According to r2SCAN meta-GGA, Si with 2 Al and 1 P added and 4 host atom(s) removed (charge state −2, configuration 533791) has an E − E_start of -0.67 eV.